Q: What does r2SCAN meta-GGA give for rhombohedral Ba2MgRe2N6 [R-3m]?
A: The ab-plane effective electron mass is 1.2 mₑ and the electron mass parallel to the c-axis is 0.73 mₑ.

Task: estimate the r2SCAN+rVV10 result for tetragonal CsKTl2Cl8 [I-4].
Answer: ab-plane effective electron mass 0.81 mₑ and electron mass parallel to the c-axis 0.97 mₑ